{"formula": "Tl2MnSiSe4", "sg": "I-42m", "case": "(100) surface, 11.9 Å film", "xc": "DFT-PBEsol", "remark": "not the ground state", "ionization potential [eV]": 5.15}
{"formula": "NiAs-type SnCu", "case": "point defect Mg_Sn, sublattice concentration 1/16", "xc": "mBEEF", "density of states within about 0.4 eV of the Fermi level [states/eV per atom]": 0.317}
{"formula": "TiCoSn", "sg": "Pnma, #62", "xc": "DFT (LDA)", "density of states within about 0.4 eV of the Fermi level [states/eV per atom]": 0.603}
{"formula": "Ru2AgCu3", "sg": "Amm2, #38", "xc": "DFT-PBEsol", "lowest optical phonon at the zone centre (negative if imaginary) [cm⁻¹]": 63.44}
{"formula": "TaPdNiTe3", "sg": "P21/m, #11", "xc": "DFT (LDA)", "remark": "doubtful: it includes the strain energy of another functional's geometry", "formation energy [eV/atom]": -0.30}
{"formula": "TaAl", "sg": "I41/amd, #141", "case": "(100) surface plane, 9.8 Å slab", "xc": "DFT-r2SCAN", "density of states within about 0.2 eV of the Fermi level [states/eV per atom]": 0.678}
{"formula": "hexagonal lanthanum oxysulphide", "case": "(11-20) surface plane, 4.0 Å slab", "xc": "DFT-PBEsol", "calculated band gap [eV]": 2.84}
{"formula": "Sc3GaO6", "sg": "Cmc21", "case": "neutral O vacancy (site 1 of 4), 40-atom cell", "xc": "DFT-r2SCAN", "calculated widest gap near the Fermi level [eV]": 2.649, "calculated gap between filled and empty levels [eV]": 2.649}
{"formula": "SrPtPoO6", "sg": "P312, #149", "case": "(11-20) surface plane, 10.8 Å slab", "xc": "rMS-RPBEl", "ionization potential [eV]": 5.71}
{"formula": "Ta4WC2N3", "sg": "Cm, #8", "case": "neutral point defect N_C (site 2 of 2), cell size N_atoms = 30", "xc": "HSEsol", "density of states within about 0.4 eV of the Fermi level [states/eV per atom]": 0.237}
{"formula": "Sc7Te", "sg": "Cmcm, #63", "xc": "DFT-r2SCAN", "density of states within about 0.4 eV of the Fermi level [states/eV per atom]": 1.202}
{"formula": "γ-cupric molybdate", "case": "point defect In_Cu (site 2 of 3), sublattice concentration 1/6", "xc": "mBEEF", "net spin moment of the cell [μB]": 4, "largest spin moment on one atom [μB]": 0.624}
{"formula": "Mg3Ga2Al", "sg": "Ibam, #72", "case": "(010) surface plane, 14.2 Å slab", "xc": "DFT-HSE06", "calculated band gap [eV]": 0.00}
{"formula": "InAlS3", "sg": "C2/m, #12", "xc": "HSE06+D3", "mean spacing of the layers [Å]": 10.02}
{"formula": "Sc6As5Te", "sg": "C2/m, #12", "case": "neutral point defect Te_Sc (site 2 of 2), cell size N_atoms = 36", "xc": "r²SCAN+D3(BJ)", "density of states within about 0.4 eV of the Fermi level [states/eV per atom]": 0.278}
{"formula": "Mn2CoAl", "sg": "F-43m", "case": "Ag substituting for Mn (next to 4 Al and 4 Mn), 6.25% Ag", "xc": "DFT-r2SCAN", "lattice constant a [Å]": 5.936, "mean distance from the doped site to its 8 nearest neighbours [Å]": 2.604, "change in volume per atom [%]": 1.485}